Simulation summary

rev-vdW-DF2//r²SCAN+rVV10 predicts that the etch step (*Ge)GeBr3 + F(g) → *Ge• + GeBr3F(g) (F• breaking the last Ge-Ge back bond; once the site has reacted with 2 Br2) on Ge(100)-(2×1), with one Br on each dimer atom (1.28 nm² cell) (remark: r2SCAN+rVV10 missed its lab check on barriers; includes the strain of a crowded layer; other bonds change too; semilocal DFT tends to lower or remove radicals' barriers) has a transition-state energy relative to the adsorbed products of 4.41 eV and an overall energy barrier, desorption included (largest energy rise from any state to any later state) of 0.36 eV. LAK on r²SCAN geometries predicts that an O atom (bonded to 2 In and 1 Zn; 3.92 Å from the defect) at interstitial H (charge +1; as a hydroxyl; nearest metals Zn at 2.4 Å, Zn at 2.4 Å, In at 2.5 Å, In at 2.6 Å and Ga at 2.7 Å) in amorphous multicomponent oxide with In, Ga and Zn cations in a mole ratio of 2:1:2 (remark: such values missed their lab check; a learned potential made the glass) has a C_Q (e²qQ/h) of ¹⁷O of 4.15 MHz. rev-vdW-DF2 gives the reaction Al(N(CH3)2)3* → Al(N(CH3)2)2* + N(CH3)2* on Al-terminated θ-CuAl2(001) precovered with 3.3 (Cp) per nm² (1.83 nm² cell) (remark: the surface itself rearranges; the layer rearranges into a higher form than its reference, and a lower one may exist; the search may have missed a lower arrangement of the layer) an Al–N distance in the transition state, breaking bond of 2.88 angstrom, a magnitude of the imaginary vibrational wavenumber at the saddle point, slab kept rigid of 118 cm-1, a total net Bader charge of the adsorbed species in the TS geometry of -0.03 e and a ΔZPE‡ (forward) of 0.04 eV. HSE06 ΔSCF on r²SCAN+rVV10 geometries predicts that a surface Ti atom (bonded to 6 O; 1.6 Å below the adsorbate-free surface's top heavy atom) beside reacted MeSO3H (split into CH3O3S (on Ti) and H (on O)) on hydroxylated anatase TiO2(001), with 4.7 terminal OH per nm² (coverage 0.78 per nm²) (remark: its lab check passed, but had no case like this; the real surface's full reconstruction is left out; other products may be lower; less sure for a transition metal in a compound) has an EB(Ti 2p3/2) − EB(substrate Ti 2p3/2) of -0.24 eV. r2SCAN predicts that wurtzite CdS (P6₃mc) in which 1.39% of the Cd sites hold Al, a dopant density of 2.8×10²⁰ cm⁻³ (periodic array of neutral dopants, at the undoped r2SCAN+rVV10 lattice, no spin-orbit coupling) (remark: not checked against measurements) has an EV(doped) − EV(undoped) with the host cores aligned of -0.028 eV, a valence-band-edge spectral weight after doping of 97 %, a fraction of the valence band edge state on aluminum of 0.0 %, a doping-induced conduction band edge shift (aligned at the host cores) of -0.033 eV, an unfolded weight at the conduction band edge Ec of 99 % and a CBM weight on Al of 0.5 %. HSE06 on r²SCAN geometries gives an O atom (bonded to 1 In and 2 Ga; 3.96 Å from the defect) at an O vacancy holding one H (charge -1; as H on metal; the missing O was bonded to 2 In and 2 Ga; nearest metals In at 1.6 Å, In at 2.1 Å, Ga at 2.2 Å, Ga at 2.3 Å and Zn at 3.4 Å) in amorphous multicomponent oxide with In, Ga and Zn cations in a mole ratio of 2:3:1 (remark: such values missed their lab check; a learned potential made the glass; metals trap two of the electrons, and in HSE06 such forms are almost never as stable as charge +1) a C_Q (e²qQ/h) of ¹⁷O of 5.08 MHz. HISS predicts that three-coordinated Si defect (2 × Si, 1 × O neighbors) near the interface of Si(001) with SiO₂ (1.2 Å into the Si from interface 1, total charge +1, reaction: Si-H + H in a bond of the channel → bare Si + H2) (remark: one path at one site in one model; the same calculation in HSE06 missed its lab check) has a relative energy of the transition state (zero: isolated neutral dangling bond + gaseous H₂ + hole at the top of the Si valence band) of 0.35 eV and a final-state energy EFS measured from the separated neutral dangling bond, gas-phase H₂ and hole at the top of the Si valence band of -0.48 eV. r²SCAN+rVV10 predicts that a 6-atom Mg cluster on Si(111), with one CH3 on each top Si atom (unreacted with the surface) (remark: this method missed its lab check; a larger cell may hold a lower, longer shape; the heaped form may be barely stable, or a saddle) has a ΔE(upright or heaped − flat-lying) of -0.32 eV.